the reaction N(CH3)2* + H2O* → HN(CH3)2* + OH* on Mo(110) | optB88-vdW//rev-vdW-DF2 (remark: the same calculation in rev-vdW-DF2 missed its lab check) | activation barrier from the separately adsorbed reactants: 0.41 eV
reaction CH3C(CH)(CH3)NH2* + O* → CH3C(C)(CH3)NH2* + OH* on the Ru(0001) surface | RPBE//rev-vdW-DF2 | activation barrier from the separately adsorbed reactants: 1.40 eV